DFT results

A V_S^× center in SSiU in #129 (24-atom supercell, elemental reference states) was studied in PBEsol+D4 (remark: doubtful: it includes the strain energy of another functional's geometry), where its energy of formation equals 5.0 eV. The (10-10) surface of Sr2RhGa6 in P-3m1 (10.4 Å film) was studied in r²SCAN, where its DOS within ~0.2 eV of E_F equals 0.428 states/eV per atom. Hg substituting for Cd in zinc-blende CdSe in F-43m (1 in 16) was studied in r²SCAN, where its length of lattice vector a equals 6.137 Å, its ⟨d_NN⟩ (dopant site, 4-fold coordination) equals 2.678 Å and its volume change per atom equals 0.168 %. Within vdW-DF3-opt1, CoGa6La in #123 is found to have a DOS within ~0.4 eV of E_F of 0.412 states/eV per atom. Within HSEsol, BiSbSe3 in #31 is found to have a theoretical band gap of 1.2 eV. LiO8W2Yb in #13 was studied in HSE12s, where its DOS within ~0.4 eV of E_F equals 0.233 states/eV per atom. Within optPBE-vdW, a thin film exposing the (001) face of InPt3Rh (~8 Å thick ({110} of the parent tetragonal lattice)) is found to have a DOS within ~0.2 eV of E_F of 1.111 states/eV per atom. The (010) surface of Cd3SeTe2 in Cc (20.2 Å film) was studied in HSE06, where its EA equals 4.1 eV.